Calculated properties

At the PBEsol level, Ta2Nb6AsP7 [Pm] shows a calculated electronic gap between occupied and empty levels of 0.000 eV. At the HSE06 level, Ni2CuAl3 [P4/mmm] shows a calculated VBM–CBM gap of 0.00 eV. According to sX-LDA, CsTiTe2 [C2/c] (remark: doubtful) has a harmonic mean of the directional hole effective masses of 0.893 m₀. According to HSE06, SrPtPdO6 [P312] has a calculated VBM–CBM gap of 0.00 eV. At the PBEsol+DMFT level, the (001) facet of Fe2Al [I4_1/amd] (11.2 Å thick film) shows a max. long-lived d moment (PM state) of 1.843 Bohr magnetons and a highest instantaneous on-site magnetic moment of the d electrons of 2.303 Bohr magnetons. At the vdW-DF level, a free-standing 2D crystal of CoCrS2Br2 [P2_1/m] (2 layers thick) shows a valence band maximum below the vacuum level of 5.65 eV. According to TM, Fe4Pt3Pd2 [C2/m] has a near-Fermi-level density of states (DOS, window half-width ≈ 0.2 eV) of 0.725 states/eV per atom, a degree of spin polarisation around EF of -61.50 % and a largest atomic spin magnetic moment of 3.075 Bohr magnetons. At the r²SCAN level, Cd substituting for Ag in SrPtAgGa2 [Cmme] (1 in 6) shows a ΔE_sub of -0.13 eV. At the r²SCAN+SOC level, the (100) surface of Ba2CaReO6 [I4/m] (8.8 Å film) shows a near-Fermi-level density of states (DOS, window half-width ≈ 0.2 eV) of 0.499 states/eV per atom. According to PET-OMat-S (machine-learned potential), a neutral missing Co atom (v_{Co}) in SrCo2GeN [Cmcm] (30-atom supercell, referenced to the pure elements) has a formation energy E_f of 1.61 eV. According to N12-SX, Cs2TeCl4Br2 [I4/mmm] has a calculated VBM–CBM gap of 3.11 eV. At the optB88-vdW level, the (111) facet of Cs2PoAt6 [Fm-3m] (20.7 Å thick film) shows a valence band maximum below the vacuum level of 5.56 eV. According to PBEsol, the (110) facet of Mn2AlSi [P4/mmm] (6.1 Å thick film) has a workfunction of 4.81 eV. At the HSE06 level, NbWO5 [P4/nmm] shows a near-Fermi-level density of states (DOS, window half-width ≈ 0.4 eV) of 0.247 states/eV per atom. At the PBEsol+SOC level, Hf2MnIr [P4/mmm] (remark: doubtful) shows a near-Fermi-level density of states (DOS, window half-width ≈ 0.2 eV) of 0.270 states/eV per atom. At the r²SCAN+rVV10 level, Co substituting for Cr (Co_{Cr}) (4-fold site) in Ca2Cr2O5 [Cm] (1/8 substitution) (remark: not the ground state; doubtful: it includes the strain energy of another functional's geometry) shows a ΔE_sub of 1.44 eV. According to r²SCAN, Co2PtNi2 [C2/m] has a net spin moment of 1.12 μ_B/atom. As measured, bulk BiSBr (Pnma) has an optical gap of 1.96 eV (optical absorption). At the rVV10 level, a free-standing 2D crystal of BiSBr [P2_1/m] (1-layer-thick film) shows a calculated VBM–CBM gap of 1.57 eV. According to PBEsol, a neutral missing O atom (v_{O}) (site 2 of 4) in YTiSi2O7 [C2] (cell size N_atoms = 33) has a calculated widest band gap in the vicinity of the Fermi level of 1.672 eV and a calculated electronic gap between occupied and empty levels of 0.183 eV. According to vdW-DF-C09, a neutral missing Ti atom (v_{Ti}) in Zn2TiO4 [Imma] (cell size N_atoms = 28) has a total magnetic moment per cell of 3.996 Bohr magnetons and a largest atomic spin magnetic moment of 0.612 Bohr magnetons. According to PET-OMat-S (machine-learned potential), Ga8As5N3 [I4/mmm] has a frequency of the highest optical mode at Γ in the computed cell of 447.5 cm^-1. According to rev-vdW-DF2, Zn4Sb3PI4 [Cm] has a median of the energy distribution of optical transitions of 3.901 eV and a ΔH_mix relative to ZnSbI (Cmcm) and ZnPI (Cmcm) of 1.254 meV atom⁻¹. According to r²SCAN+SOC, the (010) facet of LaInO3 [P2_1/m] (8.2 Å thick film) has an electron affinity χ of 2.41 eV. At the HSE06 level, the (11-20) facet of MgPb2S2Se [P-3m1] (8.1 Å thick film) shows a calculated VBM–CBM gap of 2.35 eV. Experiment gives Sb2S3 (Pnma) a band gap of 1.7 eV (antimonite). At the HSE06@PBE level, stibnite Sb2S3 [Pnma] shows a calculated VBM–CBM gap of 1.81 eV. At the PBEsol level, CdSiPAs [Cc] shows a volume per atom of 22.2 Å³ per atom. According to PET-OMAD-S (machine-learned potential), Sc2W2C3 [C2/m] (remark: without LO-TO splitting) has an ω_max(Γ) of 728 cm^-1. At the HSE06 level, a neutral O interstitial in BaSrNCl [R3m] (28-atom cell) shows a greatest distance moved by any host atom of 0.666 Å. According to PBEsol+DMFT, NiSnSb2 [P3m1] has a max. long-lived d moment (PM state) of 0.093 Bohr magnetons, a highest instantaneous on-site magnetic moment of the d electrons of 0.983 Bohr magnetons and a m*/m_band of 1.228. At the r²SCAN level, InAl3P3Sb [Pm] shows an enthalpy of formation of -0.47 eV atom⁻¹. At the r²SCAN level, Cu2BiO3 [P21/c] (remark: doubtful: so small a gap may close between the k-points) shows a calculated VBM–CBM gap of 0.03 eV. At the r²SCAN+D3(BJ)-ATM+SOC level, MoAl5 [R-3c] shows a near-Fermi-level density of states (DOS, window half-width ≈ 0.4 eV) of 0.241 states/eV per atom.